Ti2W2Cu (Cm), +2% uniaxial strain along [010] | LAK | density of states within about 0.2 eV of the Fermi level 0.864 states/eV per atom
GaAlNSb (R3m) | PBE (remark: doubtful) | density of states within about 0.2 eV of the Fermi level 0.250 states/eV per atom | mean Fermi velocity 8.847 10⁵ m/s